Computed values

InGaZnO4 (amorphous, low density, 4.75 g/cm³), O atom (bonded to 1 In and 2 Zn; 3.53 Å from the defect) at an O vacancy holding one H (charge -1; as H on metal; the missing O was bonded to 1 In, 1 Ga and 1 Zn; nearest metals In at 1.7 Å, Zn at 1.8 Å, Ga at 2.3 Å, In at 3.7 Å and In at 4.2 Å)
functional: HSE06 on r2SCAN geometries
remark: such values missed their lab check; a learned potential made the glass; metals trap two of the electrons, and in HSE06 such forms are almost never as stable as charge +1; the sign means little, as η is near 1
oxygen-17 quadrupolar coupling C_Q: 5.37 MHz